formula & space group & case & functional & result \\
\hline
Dy2OS2 & Pnma & at 600 K & DFT (r2SCAN) & cubic-to-harmonic force ratio in percent at classical thermal displacements 22; four-phonon scattering as a percentage of all scattering of heat-carrying phonons 9; Wigner coherence term as a percentage of total κ$_L$ 9 \\
Bi$_3$O$_6$Sc & P2$_1$/c & holes & r2SCAN + SOC & thermopower at 300 K for a doping level of 1e+18 cm⁻³ 610 μV/K; thermopower at 300 K for a doping level of 1e+19 cm⁻³ 414 μV/K; thermopower at 300 K for a doping level of 1e+20 cm⁻³ 238 μV/K; thermopower at 300 K for a doping level of 1e+21 cm⁻³ 102 μV/K \\